Computed values

[HSE06 ΔSCF] SiO₂/GaN(11̄00), N atom (bonded to 4 Ga at 1.95 to 1.97 Å; 3.2 Å from the defect's centre; 3.5 Å into the GaN from the interface) at an N vacancy (charge 0; spin moment 1 μB; 4.4 Å into the GaN from the interface) in a stack (remark: atoms' shifts narrowly missed their lab check; one small model of the interface; the mean of any spin-split line): N 1s core-level shift relative to the mean binding energy inside defect-free GaN = -0.10 eV